Calculated properties

[r2SCAN+rVV10 on rescaled PBEsol geometries] Ni [No. 225], cadmium as a solute on the (111) face, unreconstructed, with the B step (close-packed, with a triangular microfacet), on the vicinal (332) surface with terraces 11.3 Å wide, one Cd per 7.3 Å of step, with Cd in place of a top-layer Ni atom at the step's foot: Cd magnetic moment = 0.0 μ_B